Calculations on H trapped at a vacancy of Ti in TiAlN2 (I41/amd) with PBEsol on rescaled r2SCAN geometries (remark: not checked against measurements; the lone vacancy reconstructs, with one Al atom moved from its own site to a site of Ti) yield a base-10 logarithm of the number of vacancies per host atom needed to bind half of the hydrogen atoms at 100 °C of -28.8, a base-10 logarithm of the number of vacancies per host atom needed to bind half of the hydrogen atoms at 400 °C of -15.9 and a base-10 logarithm of the number of vacancies per host atom needed to bind half of the hydrogen atoms at 800 °C of -9.8. With r2SCAN, we obtain for H trapped at a vacancy of Mo in Mo3Si (Pm-3n) (remark: not checked against measurements) a base-10 logarithm of the number of vacancies per host atom needed to bind half of the hydrogen atoms at 100 °C of -15.5, a base-10 logarithm of the number of vacancies per host atom needed to bind half of the hydrogen atoms at 400 °C of -8.7 and a base-10 logarithm of the number of vacancies per host atom needed to bind half of the hydrogen atoms at 800 °C of -5.5.